When trigonal IrSF (P3m1, trigonal) is calculated with rVV10 (remark: without LO-TO splitting), the highest phonon wavenumber at q = 0 (without LO–TO splitting) is 443 cm-1.
When the (10-11) surface plane of rhombohedral Ag2Al3 (R-3m, rhombohedral) (5.1 Å film) is calculated with PBEsol, the specific surface energy is 1.0 J m⁻².
We ran r2SCAN on the (110) surface plane of tetragonal YSc2Ir3 (P4/mmm, tetragonal) (9.2 Å film) and found that its specific surface energy is 1.8 J m⁻².
We ran HSE06 on tetragonal Co3Ni2Al5 (P4/mmm, tetragonal) (remark: doubtful: it includes the strain energy of another functional's geometry) and found that its ΔHf is -0.6 eV atom⁻¹.
We ran r2SCAN on the (010) surface plane of orthorhombic HfZr2N (Immm, orthorhombic) (4.4 Å film) and found that its density of electronic states g(E) within roughly 0.2 eV on either side of the Fermi level is 0.587 states/eV per atom.
When a neutral Se-on-S antisite in Zn4SSeTe2 (Pmm2) (32-atom cell) is calculated with HSE06, the theoretical widest DOS gap near the Fermi level EF is 1.905 eV and the theoretical E_LUMO − E_HOMO is 1.905 eV.
We ran PBEsol on the (100) surface plane of orthorhombic Ba3Ge4 (Immm, orthorhombic) (10.6 Å film) and found that its workfunction is 2.7 eV.
When rhombohedral KClF6 (R-3, rhombohedral) is calculated with HSE06, the theoretical E_gap is 4.6 eV.
When Ru_Bi in monoclinic Ba2BiTaO6 (C2/m, monoclinic) (1 in 4) is calculated with r2SCAN, the net spin magnetic moment per cell is 1 Bohr magnetons and the maximum spin magnetic moment on a single atom is 0.673 Bohr magnetons.
When hexagonal diamond (C) is calculated with PBEsol, the hole effective mass mh* harmonically averaged over directions is 0.454 mₑ. When C (diamond, Fd-3m) is measured, the hole mass is 1.1 m_e (300 K).
When a neutral Te vacancy in Mg2Zn2Se3Te (Cm) (32-atom cell, from the pure elements) is calculated with HSE06 (remark: doubtful: it includes the strain energy of another functional's geometry), the ΔEf is 3.3 eV.
We ran LDA+U on a neutral W vacancy in FeWO4Cl (P4/nmm) (28-atom cell) (remark: not the ground state) and found that its net spin magnetic moment per cell is 14 Bohr magnetons and its maximum spin magnetic moment on a single atom is 3.304 Bohr magnetons.
When V_N× (site 1 of 5) in trigonal Hf2Nb4CN5 (P3m1, trigonal) (48-atom cell, from the pure elements) is calculated with HSE06 (remark: doubtful: it includes the strain energy of another functional's geometry), the ΔEf is 2.6 eV.
We ran HISS on Pb_Ba (site 2 of 3) in tetragonal Ba5Hf4S13 (I4/mmm, tetragonal) (1 in 10) and found that its theoretical widest DOS gap near the Fermi level EF is 1.762 eV and its theoretical E_LUMO − E_HOMO is 1.762 eV.
We ran Hartree-Fock on monoclinic BaYBSe4 (P2_1/m, monoclinic) and found that its theoretical widest DOS gap near the Fermi level EF is 8.328 eV and its theoretical E_LUMO − E_HOMO is 8.328 eV.
We ran r2SCAN on tetragonal Sc3PtNi2 (P4/mmm, tetragonal) and found that its ΔHf is -0.8 eV atom⁻¹.
We ran PBEsol+D3 on the (100) surface plane of monoclinic Ba2CaB2S6 (C2/m, monoclinic) (14.9 Å film) and found that its IP is 4.2 eV.
We ran HSEsol on Eu_La (site 1 of 2) in triclinic La2W2O9 (P-1, triclinic) (1 in 4) and found that its theoretical E_LUMO − E_HOMO is 2.295 eV, its net spin magnetic moment per cell is 6 Bohr magnetons and its maximum spin magnetic moment on a single atom is 5.947 Bohr magnetons.
When orthorhombic La4CoBi2 (Cmmm, orthorhombic) is calculated with HISS+SOC, the density of electronic states g(E) within roughly 0.4 eV on either side of the Fermi level is 0.525 states/eV per atom.
When CaO2 (C2/c) is calculated with WC, the theoretical E_gap is 2.8 eV.
When Sb substituting for As in BaScAs (P4/nmm) (1 in 8) is calculated with r2SCAN, the density of electronic states g(E) within roughly 0.4 eV on either side of the Fermi level is 0.904 states/eV per atom.
When Sb_As (site 2 of 2) in tetragonal ordered La4As2.5P0.5 (I-4, tetragonal) (20% Sb) is calculated with HSEsol+SOC, the density of electronic states g(E) within roughly 0.4 eV on either side of the Fermi level is 0.643 states/eV per atom.
We ran SCAN on H_i× in rhombohedral Ca2AuO2Br (R-3m, rhombohedral) (24-atom cell, from the pure elements) (remark: doubtful: it includes the strain energy of another functional's geometry) and found that its ΔEf is 1.1 eV.
When monoclinic PtPdTe2Se2 (P2_1/c, monoclinic) is calculated with rVV10 (remark: doubtful: it includes the strain energy of another functional's geometry), the ΔHf is -0.2 eV atom⁻¹.
We ran PBEsol on the (010) surface of Cu2GeO3 (Cc) (5.3 Å film) and found that its IP is 6.2 eV.
We ran vdW-DF-C09 on the (100) surface plane of orthorhombic LiCaBi (Pnma, orthorhombic) (3.8 Å film) (remark: doubtful: it includes the strain energy of another functional's geometry) and found that its specific surface energy is 0.8 J m⁻².
We ran PBEsol on the (010) surface plane of orthorhombic TiTaMo3 (Fmm2, orthorhombic) (6.8 Å film) (remark: doubtful: the average over energy may be far from the value at the Fermi level itself, and can even change the other way) and found that its density of electronic states g(E) within roughly 0.2 eV on either side of the Fermi level is 1.134 states/eV per atom.
When a neutral In-on-Pd antisite in PtPd4InGe (P4/mmm) (28-atom cell) is calculated with HSE06, the density of electronic states g(E) within roughly 0.4 eV on either side of the Fermi level is 0.158 states/eV per atom.
We ran r2SCAN on AgTaSe2S (Cmc21) and found that its ΔHf is -0.7 eV atom⁻¹.
We ran r2SCAN+SOC on the (100) surface of Cu5In (Cmmm) (5.7 Å film) and found that its density of electronic states g(E) within roughly 0.2 eV on either side of the Fermi level is 0.320 states/eV per atom.
We ran r2SCAN on rhombohedral SrCaIrRh3 (R3m, rhombohedral) and found that its density of electronic states g(E) within roughly 0.4 eV on either side of the Fermi level is 0.986 states/eV per atom and its enthalpy of mixing ΔH_mix from the R-3m end members Ca2IrRh3 and Sr2IrRh3 is 11.47 meV atom⁻¹.
We ran r2SCAN on S_I in tetragonal Cs3Au2I (P4/mmm, tetragonal) (1 in 4) (remark: doubtful: the moment doesn't fit the electron count, so bands are partly filled on this k-mesh) and found that its theoretical widest DOS gap near the Fermi level EF is 1.931 eV and its theoretical E_LUMO − E_HOMO is 0.000 eV.